{"formula": "orthorhombic AlGeZr", "sg": "No. 63", "xc": "vdW-DF-cx", "calculated band-gap energy [eV]": 0.00}
{"formula": "monoclinic IrPdPt2Si4", "sg": "No. 6", "case": "+2% equibiaxial strain in (010), other strain components zero", "xc": "LDA", "calculated band-gap energy [eV]": 0.00}
{"formula": "trigonal BaSn2Te3", "sg": "No. 164", "case": "+2.4% axial strain in the [0001] direction", "xc": "PBE0", "calculated band-gap energy [eV]": 1.39}
{"formula": "hexagonal GeZr", "sg": "No. 194", "xc": "HSE", "calculated band-gap energy [eV]": 0.00, "measured": "GeZr (Pnma): band gap 0 eV (metallic, no gap)"}
{"formula": "orthorhombic CuPt4RhTi6", "sg": "No. 65", "xc": "HISS", "calculated band-gap energy [eV]": 0.00}
{"formula": "orthorhombic Ga2MoO8Sb", "sg": "No. 65", "xc": "r²SCAN", "remark": "not the ground state", "calculated band-gap energy [eV]": 0.90}
{"formula": "rhombohedral Al3HfPd4", "sg": "No. 166", "case": "(0001)-plane biaxial strain: -3%", "xc": "GGA-PBEsol", "calculated band-gap energy [eV]": 0.00}
{"formula": "monoclinic BaInO6Ti2", "sg": "No. 8", "case": "keeping the BaTi2AlO6 lattice", "xc": "HSE", "calculated band-gap energy [eV]": 1.47}
{"formula": "MnRh5Ga6", "sg": "Immm", "case": "on the lattice of MnCo5Ga6", "xc": "HSE03", "calculated band-gap energy [eV]": 0.00}
{"formula": "orthorhombic MgNi2O3", "sg": "No. 65", "case": "keeping the MgCu2O3 lattice", "xc": "GGA-PBEsol", "calculated band-gap energy [eV]": 0.00}
{"formula": "rhombohedral CdPb3S3Se", "sg": "No. 160", "xc": "HSE", "calculated band-gap energy [eV]": 1.08}
{"formula": "orthorhombic HfNTi2", "sg": "No. 36", "xc": "GGA-PBEsol", "calculated band-gap energy [eV]": 0.00}
{"formula": "tetragonal BCaNPd", "sg": "No. 129", "case": "+3% equibiaxial strain in (110), other strain components zero", "xc": "rMS-RPBEl", "calculated band-gap energy [eV]": 0.00}
{"formula": "Ca4Ni4Al", "sg": "C2/m", "xc": "r2SCAN+rVV10", "calculated band-gap energy [eV]": 0.00}
{"formula": "trigonal Br2H4Pb3", "sg": "No. 164", "xc": "HSE", "calculated band-gap energy [eV]": 0.81}
{"formula": "monoclinic MoS8Ti2Zr", "sg": "No. 10", "case": "uniaxial ε_[100] = -2.25%, ε⊥ = 0", "xc": "HSE12", "calculated band-gap energy [eV]": 0.00}